With HSE06+BSE, we obtain for trigonal CaSnTeO₆ (space group #149) (+3% [11̄00] uniaxial strain) a binding energy of the lowest direct exciton of 1.022 eV and a refractive index at 589 nm with excitons of 1.927.
With G0W0+BSE, we obtain for rhombohedral CaSnC₂O₆ (space group #148) ((0001) plane strained biaxially by +1.5%) a binding energy of the lowest direct exciton of 1.009 eV, an energy of the lowest bright exciton of 5.293 eV and a refractive index at 589 nm with excitons of 1.909.
With G0W0+BSE, we obtain for tetragonal ordered Zr₀.₇₅Ti₀.₂₅O₂ (space group #121) a binding energy of the lowest direct exciton of 0.498 eV, an energy of the lowest bright exciton of 4.963 eV and a refractive index at 589 nm with excitons of 2.310.
With HSE06+BSE, we obtain for monoclinic Sr₂LuAsO₆ (space group #12) (using the Sr₂LuSbO₆ cell parameters) (remark: doubtful) a binding energy of the lowest direct exciton of 0.598 eV and a refractive index at 589 nm with excitons of 2.041.